(100)-oriented orthorhombic Zr2Zn3 surface (#43), 6.9 Å thin film
functional: r²SCAN+SOC
E_vac − E_F: 3.71 eV